[r2SCAN] Li₂AuBi in F4̄3m, No. 216, r2SCAN-optimized geometry (remark: the lattice has imaginary phonons at 295 K in one or more functionals): mean Fermi velocity = 9.69 ×10⁵ m/s
[HSE06+D3(BJ)//r²SCAN+rVV10] a 2-atom Ir cluster on monolayer WS2, lowest form found, unreacted with the surface (remark: the same calculation in r2SCAN+rVV10 missed its lab check; rests on an intact structure that is metastable against reacting with the surface; the flat form isn't level): binding energy per atom against isolated adatoms (positive if bound) = 0.37 eV, energy to detach one atom as an isolated adatom = 0.73 eV, binding energy per atom against free atoms (positive if bound) = 3.11 eV